bare (100) face of TiN vs. amorphous SiO₂ with 4.1 OH per nm², initial uptake of trimethylindium after the inhibitor (dimethylamino)trimethylsilane (100 Pa; a full layer wherever it stays), gas-phase precursor at a pressure of 10 Pa by transition-state theory on rev-vdW-DF2//r2SCAN+rVV10 (no better than guessing on published processes) (remark: this method missed its lab check on sticking probabilities; first steps on ideal surfaces, not a film's selectivity; one patch of a glass that a learned potential made; the limits are for a further step that takes 1 s or no time; the slab has a lower form; this approach missed its lab check on selectivity; uptake on SiO2 may be too high) → log₁₀ of uptake rate on TiN(100) over SiO₂ (lower limit, 150 °C) 8.5, log₁₀ of uptake rate on TiN(100) over SiO₂ (lower limit, 250 °C) 4.7, upper limit of the common logarithm of the ratio of the uptake rate on the (100) surface of TiN to that on SiO₂ at 150 °C 17.4, upper limit of the common logarithm of the ratio of the uptake rate on the (100) surface of TiN to that on SiO₂ at 250 °C 14.5